Crystal, System, Functional, Remark, Result
"Ge_Mg-doped MgZnO2 (Pmc21) at 12.5% site fraction, 2.6×10²¹ Ge/cm³", "ordered alloy, periodic array of neutral dopants, at the undoped r2SCAN lattice, no spin-orbit coupling", LAK on r2SCAN geometries, not checked against measurements; the host is distorted throughout the cell; the valence band edge is ill-defined, calculated band center of the second-lowest in-gap dopant band relative to E_VBM 1.40 eV; calculated bottom of the second-lowest impurity band in the gap above the valence band edge 1.02 eV; calculated highest energy of the second in-gap impurity band from the bottom above the top of the valence band 1.52 eV; occupancy of the second-lowest band of impurity states in the forbidden gap 100 %; Ge weight of the second-lowest in-gap impurity band 31 %; Ge-neighbor weight of the next-to-lowest impurity band in the gap 53 %
Ia-3 phase of In2O3 in which selenium substitutes for 4.17% of the oxygen atoms (1.9×10²¹ dopants per cm³), "periodic array of neutral dopants, at the undoped r2SCAN lattice, no spin-orbit coupling", r2SCAN meta-GGA, not checked against measurements, calculated band center of the second-lowest in-gap dopant band relative to E_VBM 0.70 eV; calculated bottom of the second-lowest impurity band in the gap above the valence band edge 0.65 eV; calculated highest energy of the second in-gap impurity band from the bottom above the top of the valence band 0.77 eV; occupancy of the second-lowest band of impurity states in the forbidden gap 100 %; Se weight of the second-lowest in-gap impurity band 30 %; Se-neighbor weight of the next-to-lowest impurity band in the gap 8 %